## monoclinic Si₇C₂Ge₅ (C2, #5), neutral antisite C on the Ge sublattice (site 3 of 3), 56-atom simulation cell, with respect to the elemental phases
DFT-HSE06 results
formation energy: 1.84 eV

## monoclinic InGa₆P₄As₃ (Cm, #8), neutral P-site vacancy (site 2 of 4), 42-atom simulation cell, with respect to the elemental phases
DFT-PBEsol results
formation energy: 3.35 eV

## rhombohedral Ti₂V₂CrC₅ (R3m, #160), neutral C-site vacancy (next to 3 Cr and 3 V), 40-atom simulation cell, with respect to the elemental phases
DFT-r2SCAN results
remark: doubtful: it includes the strain energy of another functional's geometry
formation energy: -0.44 eV

## monoclinic Zn₈S₃Te₅ (Pm, #6), neutral Zn-site vacancy (site 8 of 8), 32-atom simulation cell, with respect to the elemental phases
DFT-PBEsol results
formation energy: 1.86 eV

## rhombohedral Mg₃CdZn₃O₇ (R3m, #160), neutral Mg-site vacancy (site 1 of 3), 42-atom simulation cell, with respect to the elemental phases
MACE-MPA-0 (machine-learned potential) results
formation energy: 7.04 eV

## tetragonal Al₄CN₂O (I4̄2m, #121), neutral antisite C on the N sublattice, 40-atom simulation cell, with respect to the elemental phases
DFT-r2SCAN results
formation energy: 4.43 eV

## Y2ScAu2 (P4/mbm), neutral O interstitial, 30-atom cell, from the pure elements
DFT-PBEsol results
formation energy: -5.97 eV

## rhombohedral LiTi₃O₆ (R3, #146), neutral antisite Li on the Ti sublattice (site 3 of 3), 40-atom simulation cell, with respect to the elemental phases
PET-OMat-S (machine-learned potential) results
formation energy: 0.19 eV

## TiSi7C8 (Cm), neutral Ti interstitial, 64-atom cell, from the pure elements
DFT-r2SCAN results
remark: doubtful: the cell isn't fully relaxed
formation energy: 4.72 eV

## tetragonal TaFePt₁₄ (P4/mmm, #123), neutral N in an interstitial position, 32-atom simulation cell, with respect to the elemental phases
SevenNet-0 (machine-learned potential) results
formation energy: 1.19 eV

## V12NiSi3 (Pmmm), neutral Si-on-V antisite (site 1 of 5), 32-atom cell, from the pure elements
DFT (LDA) results
remark: doubtful: it includes the strain energy of another functional's geometry
formation energy: -0.75 eV

## tetragonal TaCo₂Al₅ (I4/mmm, #139), neutral Co-site vacancy, 40-atom simulation cell, with respect to the elemental phases
DFT-PBEsol results
formation energy: 1.38 eV